DFT results

We ran HSEsol on SrMg7Hg8Cd16Se32 (P-42m) and found that its net moment is 0.0 μB per atom. We ran HSE06 on perovskite ScVO3 and found that its net moment is 0.0 μB per atom. We ran r2SCAN on RbHoO2 (R-3m) (remark: 4f moments left out) and found that its net moment is 0.0 μB per atom. When Ca3PtAs2 (Pnma) is calculated with r2SCAN+rVV10, the net moment is 0.0 μB per atom. When NaGd2CuS4 (Cmcm) is calculated with r2SCAN, the net moment is 0.0 μB per atom. We ran r2SCAN+rVV10 on Ba3TaAs3O (Pnma) and found that its net moment is 0.0 μB per atom. We ran r2SCANh on Mg8Cd3ZnS12 (P1) and found that its net moment is 0.0 μB per atom. When half-Heusler ZrRhSb is calculated with r2SCAN+rVV10, the net moment is 0.0 μB per atom. When AgMg2InS4 (Cm) is calculated with r2SCAN+rVV10, the net moment is 0.0 μB per atom. We ran r2SCAN+rVV10 on RhIn31Sb32 (P-43m) and found that its net moment is 0.0 μB per atom. We ran r2SCAN on Nb6Pd7 (R-3m) (remark: the magnetic order is undecided) and found that its net moment is 0.2 μB per atom. When HfGe2O6 (P42/mnm) is calculated with r2SCAN+rVV10, the net moment is 0.0 μB per atom. When BaVWO6 (C2/c) is calculated with r2SCAN+U (remark: the magnetic order is undecided), the net moment is 0.1 μB per atom. We ran r2SCAN on Nb4MoSb4 (I4/m) and found that its net moment is 0.0 μB per atom. When palmierite-type Ba3Nb2O8 (R-3m) is calculated with HSEsol, the net moment is 0.0 μB per atom. When BaLa2MgO5 (Immm) is calculated with r2SCAN, the net moment is 0.0 μB per atom. When CoTe7Se8O32 (P1) is calculated with r2SCAN, the net moment is 0.0 μB per atom. When Cu4AuZn (P21/m) is calculated with r2SCAN, the net moment is 0.0 μB per atom. When Np2Ni3P4 (P-4m2) is calculated with r2SCAN, the net moment is 0.0 μB per atom. We ran r2SCAN on glaserite-type K3YV2O8 and found that its net moment is 0.0 μB per atom. When W2Tc3Al (P4/mmm) is calculated with r2SCAN, the net moment is 0.0 μB per atom. When Ti2NbPd (Fm-3m) is calculated with r2SCAN+rVV10 (remark: the magnetic order is undecided), the net moment is 0.0 μB per atom. When BaCaNi (P21/m) is calculated with r2SCAN+rVV10, the net moment is 0.0 μB per atom. We ran r2SCAN on La6Sn3O2 (Cmmm) (remark: the magnetic order is undecided) and found that its net moment is 0.3 μB per atom.